Simulation summary

1. InGaAlSb3 in P3m1, +2.4% uniaxial strain along [11-20]: PBE elastic strain energy 3.375 meV atom⁻¹, longitudinal stress in uniaxial tension (+) or compression (−) 1.422 GPa
2. Cd2SSe in R3m, no. 160, [11-20]–[0001] shear strain: +3.6%: Stillinger-Weber (force field) elastic strain energy 3.555 meV atom⁻¹, shear stress τ 1.196 GPa